Calculated properties

Compound	Symmetry	Functional	Lowest optical phonon at the zone centre (negative if imaginary) [cm⁻¹]
La2FeZnO6	R-3	hybrid DFT (HSE06)	-741.1